DFT results

Q: What does HSE give for Mn on Zn's site in wurtzite ZnO (P63mc) (charge +1, spin 2, about Cs symmetry, nucleus: Zn with 4 O at 1.96 to 2.02 Å, 3.27 Å from the atom with the most spin, mean of 2 alike) (remark: the isotropic part lacks core polarization)?
A: The ⁶⁷Zn A-tensor principal value closest to zero is 0.80 MHz, the intermediate-magnitude principal value of the ⁶⁷Zn hyperfine tensor is 0.94 MHz and the largest-magnitude principal value of the ⁶⁷Zn hyperfine tensor is 1.30 MHz.

Q: What does HSE give for a vacancy of Ga next to interstitial H in InGaZnO4 (P2/m) (Ga and Zn ordered in rows, charge -1, spin 1/2, about C1 symmetry, nucleus: Zn with 4 O at 1.91 to 2.00 Å, 2.3 Å from the atom with the most spin) (remark: this charge is never the stable one; the isotropic part lacks core polarization)?
A: The ⁶⁷Zn A-tensor principal value closest to zero is -22.4 MHz, the intermediate-magnitude principal value of the ⁶⁷Zn hyperfine tensor is -32.3 MHz and the largest-magnitude principal value of the ⁶⁷Zn hyperfine tensor is -34.1 MHz.